DFT results

| Formula | Case | Functional | Remark | Result |
|---|---|---|---|---|
| amorphous In-Ga-Zn oxide (In:Ga:Zn = 1:4:1) | O atom (bonded to 1 In, 2 Ga and 1 Zn; 2.69 Å from the defect) at interstitial H (charge -1; as H on metal; nearest metals Zn at 1.6 Å, Ga at 1.8 Å, Ga at 2.7 Å, Ga at 3.4 Å and Ga at 3.4 Å) | HSE06 on r2SCAN geometries | such values missed their lab check; a learned potential made the glass; usually not the lowest form at this charge; the sign means little, as η is near 1 | quadrupole coupling C_Q of ¹⁷O 4.33 MHz |
| amorphous InGaZnO4 of low density (4.75 g/cm³) | O atom (bonded to 2 In, 1 Ga and 1 Zn; 3.80 Å from the defect) at an O vacancy holding one H (charge +1; as H on metal; the missing O was bonded to 2 In and 1 Ga; nearest metals Ga at 1.9 Å, In at 2.4 Å, In at 2.9 Å, Zn at 3.3 Å and Zn at 4.0 Å) | LAK on r2SCAN geometries | such values missed their lab check; a learned potential made the glass | quadrupole coupling C_Q of ¹⁷O -2.73 MHz |
| amorphous In2O3 | O atom (bonded to 3 In; 3.03 Å from the defect) at an O vacancy (charge +2; the missing O was bonded to 3 In; nearest metals In at 2.4 Å, In at 2.6 Å, In at 2.8 Å, In at 3.8 Å and In at 3.9 Å) | HSE06 on r2SCAN geometries | such values missed their lab check; a learned potential made the glass | quadrupole coupling C_Q of ¹⁷O 4.52 MHz |
| a-InGaZnO (In:Ga:Zn = 3:1:2) | O atom (bonded to 1 In, 1 Ga and 2 Zn; 2.91 Å from the defect) at an O vacancy (charge +2; the missing O was bonded to 2 In and 2 Zn; nearest metals Zn at 2.1 Å, In at 2.4 Å, In at 2.5 Å, Zn at 2.5 Å and In at 3.2 Å) | LAK on r2SCAN geometries | such values missed their lab check; a learned potential made the glass | quadrupole coupling C_Q of ¹⁷O -2.90 MHz |
| a-Ga2O3 | O atom (bonded to 3 Ga at 1.84 to 1.95 Å), defect-free, melt-quenched sample 1 | HSE06 on r2SCAN geometries | such values missed their lab check; a learned potential made the glass | quadrupole coupling C_Q of ¹⁷O 5.78 MHz |
| a-InGaZnO (In:Ga:Zn = 2:2:1) | O atom (bonded to 2 In and 1 Ga; 3.60 Å from the defect) at interstitial H (charge -1; as a hydroxyl; nearest metals Ga at 2.3 Å, In at 2.6 Å, In at 2.7 Å, Ga at 2.7 Å and In at 2.9 Å) | r2SCAN | such values missed their lab check; a learned potential made the glass; the structure isn't a minimum in HSE06; metals trap two of the electrons, and in HSE06 such forms are almost never as stable as charge +1; the sign means little, as η is near 1 | quadrupole coupling C_Q of ¹⁷O 2.85 MHz; field-gradient asymmetry η 0.91 |
| a-InGaZnO (In:Ga:Zn = 1:3:2) | O atom (bonded to 1 Ga and 3 Zn; 3.24 Å from the defect) at an O vacancy holding one H (charge -1; as H on metal; the missing O was bonded to 1 In, 1 Ga and 2 Zn; nearest metals Zn at 1.4 Å, Ga at 1.6 Å, Zn at 2.3 Å, In at 2.4 Å and Ga at 3.4 Å) | LAK on r2SCAN geometries | such values missed their lab check; a learned potential made the glass; it may ionize in a larger cell; metals trap two of the electrons, and in HSE06 such forms are almost never as stable as charge +1 | quadrupole coupling C_Q of ¹⁷O 2.56 MHz |
| amorphous oxide of Ga and Zn in the atomic ratio 2:1 | O atom (bonded to 2 Ga and 1 Zn; 2.97 Å from the defect) at an O vacancy holding one H (charge +1; as H on metal; the missing O was bonded to 3 Ga; nearest metals Ga at 1.8 Å, Ga at 2.0 Å, Ga at 2.3 Å, Zn at 3.2 Å and Ga at 3.3 Å) | LAK on r2SCAN geometries | such values missed their lab check; a learned potential made the glass | quadrupole coupling C_Q of ¹⁷O 5.52 MHz |
| amorphous In-Ga-Zn oxide (In:Ga:Zn = 1:1:2) | O atom (bonded to 1 In, 1 Ga and 1 Zn; 3.93 Å from the defect) at interstitial H (charge -1; as a hydroxyl; nearest metals Zn at 2.6 Å, Zn at 2.6 Å, Ga at 2.6 Å, Ga at 2.6 Å and In at 2.9 Å) | r2SCAN | such values missed their lab check; a learned potential made the glass; metals trap two of the electrons, and in HSE06 such forms are almost never as stable as charge +1; includes a lasting rearrangement of the glass; the sign means little, as η is near 1 | quadrupole coupling C_Q of ¹⁷O -3.55 MHz; field-gradient asymmetry η 0.90 |
| amorphous oxide of In and Ga in the atomic ratio 2:1 | O atom (bonded to 2 In and 1 Ga at 1.81 to 2.19 Å), defect-free, melt-quenched sample 2 | r2SCAN | such values missed their lab check; a learned potential made the glass | quadrupole coupling C_Q of ¹⁷O 6.17 MHz; field-gradient asymmetry η 0.49 |
| amorphous In-Ga-Zn oxide (In:Ga:Zn = 3:2:1) | O atom (bonded to 1 In and 2 Ga; 3.72 Å from the defect) at interstitial H (charge +1; as a hydroxyl; nearest metals Ga at 2.4 Å, Ga at 2.7 Å, In at 2.8 Å, Ga at 3.1 Å and Ga at 3.4 Å) | LAK on r2SCAN geometries | such values missed their lab check; a learned potential made the glass | quadrupole coupling C_Q of ¹⁷O 4.98 MHz |
| amorphous oxide of In and Ga in the atomic ratio 1:1 | O atom (bonded to 3 In and 1 Ga; 3.43 Å from the defect) at an O vacancy (charge +2; the missing O was bonded to 1 In and 2 Ga; nearest metals Ga at 1.9 Å, In at 2.5 Å, Ga at 2.7 Å, In at 3.4 Å and Ga at 3.5 Å) | HSE06 on r2SCAN geometries | such values missed their lab check; a learned potential made the glass; includes a lasting rearrangement of the glass | quadrupole coupling C_Q of ¹⁷O 3.26 MHz |
| a-InGaZnO (In:Ga:Zn = 4:1:1) | O atom (bonded to 2 In and 2 Ga at 1.88 to 2.63 Å), defect-free, melt-quenched sample 2 | r2SCAN with semicore states | such values missed their lab check; a learned potential made the glass | quadrupole coupling C_Q of ¹⁷O 4.06 MHz |
| amorphous In-Ga-Zn oxide (In:Ga:Zn = 2:1:2) | O atom (bonded to 1 In and 2 Zn; 3.18 Å from the defect) at an O vacancy (charge 0; the missing O was bonded to 2 In and 2 Zn; nearest metals Zn at 1.8 Å, In at 1.9 Å, Zn at 2.2 Å, In at 2.5 Å and In at 2.9 Å) | HSE06 on r2SCAN geometries | such values missed their lab check; a learned potential made the glass; it may ionize in a larger cell | quadrupole coupling C_Q of ¹⁷O 2.61 MHz |
| amorphous oxide of Ga and Zn in the atomic ratio 1:5 | O atom (bonded to 1 Ga and 2 Zn; to 1 Ga and 3 Zn without the defect; 3.63 Å from the defect) at interstitial H (charge +1; as a hydroxyl; nearest metals Zn at 2.3 Å, Zn at 2.4 Å, Zn at 2.5 Å, Zn at 2.7 Å and Zn at 2.7 Å) | r2SCAN | such values missed their lab check; a learned potential made the glass; includes a lasting rearrangement of the glass | quadrupole coupling C_Q of ¹⁷O 4.10 MHz; field-gradient asymmetry η 0.19 |
| a-InGaZnO (In:Ga:Zn = 1:2:1) | O atom (neighbours Ga at 1.81 Å (which has 4 O), Zn at 1.94 Å (5 O), Zn at 2.10 Å (4 O); 3.42 Å from the defect) at interstitial H (charge -1; as H on metal; nearest metals Zn at 1.8 Å, In at 1.9 Å, Zn at 2.8 Å, Ga at 3.0 Å and Zn at 3.2 Å) | LAK on r2SCAN geometries | such values missed their lab check; a learned potential made the glass; usually not the lowest form at this charge; includes a lasting rearrangement of the glass; the sign means little, as η is near 1 | quadrupole coupling C_Q of ¹⁷O 3.80 MHz; field-gradient asymmetry η 0.90 |